Fr2TlGaCl6 (Fm-3m, cubic) by PET-MAD-S 1.6+D3(BJ) (machine-learned potential) -> bulk modulus 25 GPa
TiSiTaC3 (Imm2, orthorhombic) by mBEEF (remark: doubtful: it includes the strain energy of another functional's geometry) -> energy of formation -0.18 eV per atom